Computed values

crystal & symmetry & case & functional & result \\
\hline
AlOCl & Pmmn & - & HSE06 & calculated layer band gap 7.49 eV \\
BiTa3O9 & P21/m & (10-2) surface, ending in 2 O over 2 O and O, from the bulk band edges & r2SCAN & ionization potential 7.39 eV \\